DFT results

Within DFT (PBEsol), TiNi3Al4 (I4/mmm) is found to have a lowest optical phonon at the zone centre (negative if imaginary) of 125.2 cm⁻¹.
The B_As defect in Cu3AsS4 (Pmn21) (substitution level 1/4) was studied in optB88-vdW (remark: doubtful: it includes the strain energy of another functional's geometry), where its substitution energy equals -1.05 eV.
Within WC, the (010) surface of VNbO4 (Pbcn) (11.5 Å film) is found to have a density of states within about 0.2 eV of the Fermi level of 0.483 states/eV per atom, a spin polarisation near the Fermi level of 99.79 % and a largest spin moment on one atom of 1.790 μB.
Hf5C4N (Immm) was studied in DFT (PBEsol), where its lowest optical phonon at the zone centre (negative if imaginary) equals 104.4 cm⁻¹.